Computed values

Calculations on a strontium vacancy (V$_{Sr}$) in O$_6$SbScSr$_2$ (No. 14) with HSE06 (remark: further charges may be stable) yield a trap level E$_t$ − E$_v$ (+/2+) of 0.39 eV, a trap depth E$_c$ − E$_t$ (+/2+) of 5.32 eV, a trap level E$_t$ − E$_v$ (2-/+) of 0.90 eV and a trap depth E$_c$ − E$_t$ (2-/+) of 4.81 eV.